Computed values

* monoclinic hafnium oxide [P2₁/c, #14], S_O–Nᵢ complex: r2SCAN (remark: S_O–N_i(+5) can rearrange into a lower defect; S_O–N_i(+5) may not be converged; S_O–N_i can rearrange into a lower defect; N_i can rearrange into a lower defect; a level of S_O–N_i may be missing) binding energy (positive if they attract) (S_O(+2) + N_i(+3) → S_O–N_i(+5)) 0.13 eV